Computed values

PET-OMat-S (machine-learned potential) gives BGe$_{2}$PRu$_{8}$ in I4mm, #107 a highest zone-centre vibration of the computed cell of 450.4 cm⁻¹.
MACE-MPA-0 (machine-learned potential) predicts that a 2D sheet of Ga$_{2}$SSe has a highest zone-centre vibration of the computed cell of 302.8 cm⁻¹.
PET-OMAD-S (machine-learned potential) predicts that zinc-blende beryllium sulfide has a highest zone-centre vibration of the computed cell of 645.1 cm⁻¹.
PET-OMAD-S (machine-learned potential) predicts that Ga$_{2}$In$_{2}$Se$_{3}$Te in Fmm2, #42 has a highest zone-centre vibration of the computed cell of 255.4 cm⁻¹.
PET-OMAD-S (machine-learned potential) gives BrClCsRb in P4/mmm, #123 a highest zone-centre vibration of the computed cell of 107.3 cm⁻¹ and an energy of mixing from Cs2ClBr and Rb2ClBr in the P4/mmm structure of 4.451 meV/atom.
SevenNet-0 (machine-learned potential) predicts that the lead hafnium titanium oxide Pb$_{2}$HfTiO$_{6}$ in I4/m, #87 has a highest zone-centre vibration of the computed cell of 773.0 cm⁻¹.
SevenNet-l3i5 (machine-learned potential) gives AgSbSeTe in I-4m2, #119 a highest zone-centre vibration of the computed cell of 132.7 cm⁻¹.
PET-OMAD-S (machine-learned potential) gives the Sc-Ta-Pb compound ScTaPb$_{4}$ in F222, #22 a highest zone-centre vibration of the computed cell of 216.7 cm⁻¹.
PBEsol gives BaCaZrTiO6 in F-43m a highest zone-centre vibration of the computed cell of 828.8 cm⁻¹.
rigid-ion Morse (force field) predicts that GeSnSi2O8 in Immm has a highest zone-centre vibration of the computed cell of 1022 cm⁻¹ and an energy of mixing from GeSi3O8 and GeSn3O8 in the Immm structure of 50.40 meV/atom.
PBE gives Sr2HfTiO6 in Fm-3m a highest zone-centre vibration of the computed cell of 824.8 cm⁻¹.
PBEsol predicts that alpha-lithium aluminum oxide has a highest zone-centre vibration of the computed cell of 714.4 cm⁻¹.
PET-MAD-S 1.6+D3(BJ) (machine-learned potential) predicts that InAlAsP in Pmn21 has a highest zone-centre vibration of the computed cell of 421.0 cm⁻¹.
PBEsol+D3(BJ) gives Cd$_{4}$S$_{3}$Se in P-43m, #215 a highest zone-centre vibration of the computed cell of 291.8 cm⁻¹ and an energy of mixing from CdSe and CdS in the F-43m structure of 4.088 meV/atom.
PBEsol gives the hafnium zirconium titanium oxide HfZrTi$_{2}$O$_{8}$ in C222, #21 a highest zone-centre vibration of the computed cell of 843.4 cm⁻¹.
PBEsol predicts that cesium hexachloropalladate(IV) in Fm-3m, #225 has a highest zone-centre vibration of the computed cell of 338.0 cm⁻¹.